- clean monoclinic HfO₂(001) surface, N atom (bonded to 2 H and C, and to Hf of the surface; donating an H bond to O) of intact adsorbed aniline, adsorbed at an areal density of 0.95/nm²: r²SCAN ΔSCF on r²SCAN+rVV10 geometries (remark: its lab check passed, but had no case like this; the surface is metastable, as it has a lower form) core-level N 1s binding energy (from the vacuum level of the adsorbate-free surface, calibrated to one measured line) 405.77 eV
- inward hopping of F at the Rh (111) facet, 1.8 F atoms/nm², from its most stable site on the surface to that 2.15 to 4.3 Å deep: RPBE + harmonic transition-state theory on rescaled rev-vdW-DF2 geometries and vibrations (remark: not checked against measurements; the saddle leads to a state with a displaced host atom) log10 of the rate constant in s⁻¹ (200 °C) -58.0, log10 of the rate constant in s⁻¹ (300 °C) -45.8, log10 of the rate constant in s⁻¹ (400 °C) -37.3
- Si(100)-(2×1):H, one H per surface dimer atom, reaction Si-H* + CoCp2 → Si-Co(C5H5)* + CpH (ligand exchange on a hydrogen-ended surface), slab model with a 1.18 nm² lateral cell: r²SCAN+rVV10 (remark: not checked against measurements) adsorption energy before reaction (negative if bound) -0.53 eV, reaction energy (from the separated reactants to the separated products, at the best site found) 0.48 eV, reaction energy (from the separated reactants to the adsorbed products, before desorption) 0.20 eV
- reaction Ni(acac)2(g) + 5 AlH(CH3)2(g) → NiAl3(s) + 2 AlH2(acac)(g) + 2/7 CH2CCHCCH(g) + 29/14 H2(g) + 60/7 CH3(g), acac: acetylacetonate: CCSD(T) with measured sublimation enthalpies and rev-vdW-DF2's formation energy of the solid reaction enthalpy at 298 K 9.56 eV